First-principles data

## TaVO4 (space group P2/c)
r2SCAN + SOC results
MAE density: 0.083 MJ/m³
magnetic anisotropy energy (MAE): 0.034 meV per magnetic atom

## Sr2BiScO6 (space group P21/c), Sn-on-Bi substitution (SnBi), defect formation energy minimized over growth conditions
r2SCAN with HSE06 band edges results
defect formation enthalpy with the Fermi energy at midgap: 0.27 eV

## Sr5BiP2 (space group I4/mcm)
r2SCAN+rVV10 results
minimum Sr–P interatomic distance: 2.98 angstrom
minimum Sr–Bi interatomic distance: 3.65 angstrom

## NbAuZn4 (space group P6/mmm)
r2SCAN results
magnitude of e²qQ/h at the Au site: 363 MHz
highest-frequency Au NQR line: 182 MHz

## Li3AgPu2Se6 (space group C2/m)
r2SCAN results
computed SOC-corrected band gap: 0.24 eV

## Li4GeIrO6 (space group C2)
r2SCAN results
absolute value of the spin moment μS at the Ir site (SOC included): 0.19 μ_B

## CuRhF6 (space group R-3), at 300 kelvin
r2SCAN results
median mean free path of heat carriers: 27 nm
median phonon group velocity (heat-carrying modes): 3.2 km/s
κ-weighted median phonon relaxation time: 8.1 ps

## BiInS2 (space group R3m)
r2SCAN+rVV10 results
root-mean-square displacement of Bi along one axis at 298 K: 0.111 angstrom
root-mean-square displacement of In along one axis at 298 K: 0.156 angstrom
root-mean-square displacement of S along one axis at 298 K: 0.114 angstrom

## Sr5Si2P (space group I4/mcm)
r2SCAN results
mean atomic volume: 30.9 Å^3/atom

## LiTl2MnF6 (space group I4/mmm)
r2SCAN + SOC results
mL(Mn) with spins along the a direction: -0.004 μ_B

## Y6RuTe2 (space group P-62m)
r2SCAN+rVV10 results
A^U: 1.7

## Sr6P3N (space group R-3)
r2SCAN + SOC results
remark: The undoped crystal's own electrons and holes change the coefficient by 10 μV/K or more up to 10¹⁸ per cm³ at 900 K, and the second set's often at heavier doping and lower temperature too. Those values hang on the gap, and on giving electrons and holes the same relaxation time. r2SCAN usually makes a gap too narrow; The holes are so heavy that they may hop rather than move in bands, which the calculation assumes
ratio of electrical conductivity to relaxation time at 600 K without doping: 0.00013 ×10¹⁸ per Ω m s

## BaLaAuTe2Se (space group Cmcm)
HSE06 + SOC results
intrinsic Seebeck coefficient at 600 K: 85 uV/K
intrinsic Seebeck coefficient at 900 K: 2 uV/K

## MgGeAs2 (110)/La2Si2O7 (001) heterostructure
r2SCAN+rVV10 with HSE06 band edges results
hole barrier from the film into the substrate: 3.23 eV
electron barrier from the substrate into the film: -2.20 eV

## NbI3 (space group C2/c)
HSE06 results
high-frequency relative permittivity: 6.29
real part of the refractive index: 2.51
refractive index anisotropy (Δn): 0.752
normal-incidence reflectivity from ε∞: 0.185
electronic polarizability: 22.1 Å³ per formula unit

## Y2Mn3Al (space group R-3m)
r2SCAN results
Weiss temperature: -779 K